Calculated properties

formula; symmetry; functional; remark; result
In3GaPAs3; Amm2, #38; AM05; doubtful: it includes the strain energy of another functional's geometry; energy of formation -0.21 eV/atom
Y2O2Te; I4/mmm, #139; DFT-HSE06; -; theoretical band gap 1.69 eV